Within ωB97X-D3(BJ), gaseous ClO⁺ (triplet, cation of: chlorine monoxide) is found to have a stockholder (Hirshfeld) charge on O of 0.22 e, a stockholder (Hirshfeld) charge on Cl of 0.78 e, an O Hirshfeld spin population of 1.08 and a Cl Hirshfeld spin population of 0.92.